DFT results

compound & system & functional & remark & energy of mixing from BiSc3Se2Te4 and BiSc3Se2S4 as such sheets [meV/atom] \\
\hline
Sc$_3$BiSe$_2$TeS$_3$ & two-dimensional structure & PBE+SOC & doubtful: it includes the strain energy of another functional's geometry & -6.878 \\
Sc$_3$BiSe$_2$Te$_3$S & two-dimensional structure & PBEsol0 & doubtful: it includes the strain energy of another functional's geometry & -18.13 \\